We ran r2SCAN+rVV10 on orthorhombic GeS2 (600 K) and found that its size of cubic forces relative to harmonic forces in per cent for classical thermal motion is 22, its four-phonon percentage of the total scattering rate of heat-carrying phonons is 44 and its percentage contribution of tunneling to thermal conductivity is 44.
When 6H-Ba3CoSb2O9 (300 K) is calculated with r2SCAN+U, the size of cubic forces relative to harmonic forces in per cent for classical thermal motion is 16, the four-phonon percentage of the total scattering rate of heat-carrying phonons is 23 and the percentage contribution of tunneling to thermal conductivity is 20.